Computed values

Crystal  Space group  Functional  net magnetization [μB/atom]
CaMnWO6  P312  LAK  0.33